r2SCAN meta-GGA gives an O atom (bonded to 2 Ga and 1 Zn; 3.61 Å from the defect) at an O vacancy (charge 0; the missing O was bonded to 2 In and 1 Ga; nearest metals In at 1.7 Å, In at 2.1 Å, Ga at 2.4 Å, Ga at 3.1 Å and Ga at 3.4 Å) in amorphous InGaZnO$_{4}$ quenched at 270 K/ps (remark: such values missed their lab check; a learned potential made the glass; the structure isn't a minimum in HSE06) a quadrupole coupling C_Q of ¹⁷O of 5.20 MHz and a field-gradient asymmetry η of 0.84.

LAK on r2SCAN geometries predicts that an O atom (bonded to 1 Ga and 2 Zn at 1.80 to 1.94 Å) (the lower in coupling of 2 such) in amorphous ternary oxide containing gallium and zinc in a mole ratio of 1 to 2 (defect-free, quenched sample 2) (remark: such values missed their lab check; a learned potential made the glass) has a quadrupole coupling C_Q of ¹⁷O of 4.64 MHz.

r2SCAN meta-GGA gives an O atom (bonded to 3 In and 1 Ga; to 2 In and 1 Ga without the defect; 2.97 Å from the defect) at interstitial H (charge +1; as a hydroxyl; nearest metals Zn at 2.4 Å, In at 2.5 Å, Zn at 2.6 Å, In at 2.7 Å and Ga at 3.0 Å) in amorphous indium gallium zinc oxide with an atomic ratio of In:Ga:Zn = 4:2:3 (remark: such values missed their lab check; a learned potential made the glass) a quadrupole coupling C_Q of ¹⁷O of -2.02 MHz and a field-gradient asymmetry η of 0.77.

r2SCAN meta-GGA predicts that an O atom (neighbours Ga at 1.83 Å (which has 4 O), Ga at 1.95 Å (5 O), In at 2.21 Å (6 O); 3.92 Å from the defect) at an O vacancy (charge 0; the missing O was bonded to 2 In, 1 Ga and 1 Zn; nearest metals Zn at 1.5 Å, In at 1.9 Å, Ga at 2.5 Å, In at 2.6 Å and Zn at 3.1 Å) in amorphous indium gallium zinc oxide with an atomic ratio of In:Ga:Zn = 2:1:2 (remark: such values missed their lab check; a learned potential made the glass; the sign means little, as η is near 1) has a quadrupole coupling C_Q of ¹⁷O of 4.20 MHz and a field-gradient asymmetry η of 0.98.

HSE06 on r2SCAN geometries gives an O atom (bonded to 2 In, 1 Ga and 1 Zn; to 1 In, 1 Ga and 1 Zn without the defect; 2.50 Å from the defect) at interstitial H (charge -1; as a hydroxyl; nearest metals Ga at 2.4 Å, Zn at 2.6 Å, In at 2.9 Å, Zn at 3.0 Å and Zn at 3.0 Å) in amorphous indium gallium zinc oxide with an atomic ratio of In:Ga:Zn = 1:3:2 (remark: such values missed their lab check; a learned potential made the glass; metals trap two of the electrons, and in HSE06 such forms are almost never as stable as charge +1; includes a lasting rearrangement of the glass) a quadrupole coupling C_Q of ¹⁷O of 2.52 MHz.

HSE06 on r2SCAN geometries gives an O atom (bonded to 3 In and 1 Ga; to 2 In and 1 Ga without the defect; 2.68 Å from the defect) at interstitial H (charge -1; as H on metal; nearest metals Ga at 1.6 Å, In at 2.7 Å, Zn at 2.8 Å, In at 3.1 Å and Ga at 3.5 Å) in amorphous In-Ga-Zn oxide (In:Ga:Zn = 2:2:1) (remark: such values missed their lab check; a learned potential made the glass; usually not the lowest form at this charge; includes a lasting rearrangement of the glass) a quadrupole coupling C_Q of ¹⁷O of 2.91 MHz.

r2SCAN meta-GGA gives an O atom (bonded to 2 In and 1 Ga; to 3 In and 1 Ga without the defect; 3.61 Å from the defect) at interstitial H (charge +1; as a hydroxyl; nearest metals In at 2.6 Å, Zn at 2.6 Å, In at 2.7 Å, In at 2.8 Å and Ga at 3.2 Å) in amorphous indium gallium zinc oxide with an atomic ratio of In:Ga:Zn = 4:1:1 (remark: such values missed their lab check; a learned potential made the glass) a quadrupole coupling C_Q of ¹⁷O of -3.29 MHz and a field-gradient asymmetry η of 0.82.

HSE06 on r2SCAN geometries gives an O atom (bonded to 4 In; 3.65 Å from the defect) at interstitial H (charge -1; as a hydroxyl; nearest metals Zn at 2.7 Å, In at 2.8 Å, In at 2.8 Å, In at 2.8 Å and Zn at 2.9 Å) in amorphous indium gallium zinc oxide with an atomic ratio of In:Ga:Zn = 5:1:3 (remark: such values missed their lab check; a learned potential made the glass; it may ionize in a larger cell; metals trap two of the electrons, and in HSE06 such forms are almost never as stable as charge +1; includes a lasting rearrangement of the glass) a quadrupole coupling C_Q of ¹⁷O of 2.23 MHz.

HSE06 on r2SCAN geometries predicts that an O atom (bonded to 4 In; 3.21 Å from the defect) at an O vacancy (charge 0; the missing O was bonded to 4 In; nearest metals In at 1.9 Å, In at 2.1 Å, In at 2.3 Å, In at 3.0 Å and Ga at 3.2 Å) in amorphous ternary oxide containing indium and gallium in a mole ratio of 3 to 1 (remark: such values missed their lab check; a learned potential made the glass; it may ionize in a larger cell) has a quadrupole coupling C_Q of ¹⁷O of 2.66 MHz.

r2SCAN meta-GGA gives an O atom (bonded to 2 In and 1 Zn; 3.03 Å from the defect) at an O vacancy holding two H (charge +2; as one H on metal and a hydroxyl; the missing O was bonded to 2 In, 1 Ga and 1 Zn; nearest metals In at 2.1 Å, Zn at 2.2 Å, In at 2.2 Å, Ga at 2.4 Å and Ga at 3.7 Å) in amorphous In-Ga-Zn oxide (In:Ga:Zn = 10:1:1) (remark: such values missed their lab check; a learned potential made the glass) a quadrupole coupling C_Q of ¹⁷O of 4.60 MHz and a field-gradient asymmetry η of 0.70.

HSE06 on r2SCAN geometries predicts that an O atom (bonded to 4 In; 2.90 Å from the defect) at an O vacancy (charge 0; the missing O was bonded to 2 In and 1 Ga; nearest metals In at 1.6 Å, In at 1.8 Å, In at 2.7 Å, Ga at 2.8 Å and Ga at 3.4 Å) in amorphous In-Ga-Zn oxide (In:Ga:Zn = 2:1:1) (remark: such values missed their lab check; a learned potential made the glass) has a quadrupole coupling C_Q of ¹⁷O of 4.02 MHz.

LAK on r2SCAN geometries gives an O atom (bonded to 4 In at 2.10 to 2.34 Å) in amorphous In-Ga oxide (In:Ga = 2:1) (defect-free, quenched sample 1) (remark: such values missed their lab check; a learned potential made the glass) a quadrupole coupling C_Q of ¹⁷O of -1.89 MHz.

LAK on r2SCAN geometries predicts that an O atom (bonded to 4 Zn; 3.46 Å from the defect) at interstitial H (charge -1; as H on metal; nearest metals Zn at 1.6 Å, Zn at 1.9 Å, In at 2.7 Å, Zn at 2.9 Å and Zn at 2.9 Å) in amorphous ternary oxide containing indium and zinc in a mole ratio of 1 to 3 (remark: such values missed their lab check; a learned potential made the glass; usually not the lowest form at this charge; includes a lasting rearrangement of the glass) has a quadrupole coupling C_Q of ¹⁷O of -1.44 MHz.

r2SCAN meta-GGA predicts that an O atom (bonded to 1 In, 1 Ga and 1 Zn at 1.80 to 2.11 Å) (the lower in coupling of 2 such) in amorphous indium gallium zinc oxide with an atomic ratio of In:Ga:Zn = 3:2:1 (defect-free, quenched sample 2) (remark: such values missed their lab check; a learned potential made the glass) has a quadrupole coupling C_Q of ¹⁷O of -3.60 MHz and a field-gradient asymmetry η of 0.57.